Formula & Symmetry & Case & Method & Remark & Result \\
\hline
nickel copper germanide Ni$_6$CuGe & P$\bar{6}$m2 & neutral Ni vacancy defect (site 2 of 2), 24-atom cell, from the pure elements & r²SCAN & doubtful: it includes the strain energy of another functional's geometry & E$_f$ 1.1 eV \\
La4NiGa3 & Pmm2 & Y substituting for La (9-fold site), 1 in 16 & HSE & - & DOS within ~0.4 eV of E$_F$ 0.703 states/eV per atom \\
titanium tantalum silicide Ti$_2$TaSi$_6$ & C222 & vanadium incorporated on the Ta sublattice, 1 in 4 & N12 & - & ΔE$_{sub}$ 0.2 eV \\
CuCNS & P6$_3$mc & Si incorporated on the N sublattice, 1 in 8 & r²SCAN & - & net magnetic moment of the simulation cell (spin only) 0.999 Bohr magnetons; maximum local spin moment 0.124 Bohr magnetons \\
titanium cobalt nickel silicide Ti$_2$CoNi$_2$Si$_4$ & P3m1 & neutral Ni-on-Co antisite, 36-atom cell & DFT-LDA & - & DOS within ~0.4 eV of E$_F$ 0.308 states/eV per atom \\
TiPd$_2$Zn$_3$ intermetallic & P4mm & - & mBEEF & - & DOS within ~0.4 eV of E$_F$ 0.470 states/eV per atom; degree of spin polarisation around E$_F$ 7.12 %; maximum local spin moment 0.495 Bohr magnetons \\
Cu2MnGeS4 & Pmn21 & neutral Ge vacancy, 32-atom cell, from the pure elements & SevenNet-l3i5 (machine-learned potential) & - & E$_f$ 2.2 eV \\
CuSeO$_4$ & P$\bar{1}$ & H incorporated on the O sublattice (site 2 of 4), 1 in 24 & DFT-LDA & doubtful & net magnetic moment of the simulation cell (spin only) 1.001 Bohr magnetons; maximum local spin moment 0.561 Bohr magnetons \\
platinum silicide Pt$_3$Si & C2/m & Ni incorporated on the Pt sublattice (site 1 of 3), 1 in 24 & r²SCAN & - & DOS within ~0.4 eV of E$_F$ 0.325 states/eV per atom \\
TlO$_3$Cl & R3m & neutral Cl-on-Tl antisite, 35-atom cell & PBEsol+SOC & - & net magnetic moment of the simulation cell (spin only) 1.99 Bohr magnetons; maximum local spin moment 0.471 Bohr magnetons; highest atom-resolved orbital moment m$_L$ in absolute value 0.017 Bohr magnetons \\
Y$_2$Rh$_3$Au intermetallic & R$\bar{3}$m & Cd incorporated on the Au sublattice, 1 in 4 & BEEF-vdW & - & DOS within ~0.4 eV of E$_F$ 0.800 states/eV per atom \\
ordered In$_{0.5}$Al$_{0.5}$P$_{0.5}$Sb$_{0.5}$ & P2$_1$/m & neutral Al vacancy defect, 32-atom cell & MS0 & - & DOS within ~0.4 eV of E$_F$ 0.334 states/eV per atom \\
rubidium calcium antimonide RbCaSb & P4/nmm & (100) surface, 8.0 Å film & DFT-LDA & - & CBM depth below vacuum 2.4 eV \\
wolframite-type GaTaO$_4$(001) surface & P2/c & 7.4 Å film & HSE & - & ionisation energy 7.8 eV \\
titanium nickel silicide TiNi$_5$Si & P4/mmm & Ag incorporated on the Ni sublattice (12-fold site), 1 in 20 & r²SCAN & - & DOS within ~0.4 eV of E$_F$ 0.520 states/eV per atom \\
NbIr intermetallic & Pmma & Mo incorporated on the Nb sublattice (site 2 of 2), 1 in 12 & GGA-PBEsol & - & DOS within ~0.4 eV of E$_F$ 0.817 states/eV per atom \\
VZn$_3$Ga$_3$ intermetallic & R$\bar{3}$m & Ni incorporated on the Zn sublattice, 1 in 12 & OFR2 & doubtful: it includes the strain energy of another functional's geometry & ΔE$_{sub}$ -0.3 eV \\
ZnGa$_2$O$_4$ spinel & - & C incorporated on the Zn sublattice, 1 in 4 & r²SCAN & - & ΔE$_{sub}$ 6.4 eV \\
stannite-type Cu$_2$ZnGeSe$_4$ & - & Co incorporated on the Cu sublattice, 1 in 8 & r²SCAN & - & ΔE$_{sub}$ 0.6 eV \\
strontium calcium indium nitride Sr$_2$Ca$_2$In$_2$N & I4$_1$/amd & (110) surface, 9.1 Å film & HSE & - & workfunction 2.5 eV \\
Ta3Zr3GaBi2 & P-62m & - & HSE & doubtful: it includes the strain energy of another functional's geometry & formation energy -0.2 eV per atom \\
La$_3$Pt$_4$ intermetallic & R$\bar{3}$ & Ca incorporated on the La sublattice, 1 in 12 & GGA-PBEsol & - & ΔE$_{sub}$ 0.6 eV \\
Sc2Pt4AlSi3 & P-4m2 & - & r²SCAN & - & DOS within ~0.4 eV of E$_F$ 0.488 states/eV per atom \\
niobium iron phosphide NbFeP & Pnma & (010) surface, 5.3 Å film & r²SCAN & - & DOS within ~0.2 eV of E$_F$ 0.774 states/eV per atom; degree of spin polarisation around E$_F$ 0.39 %; maximum local spin moment 2.035 Bohr magnetons \\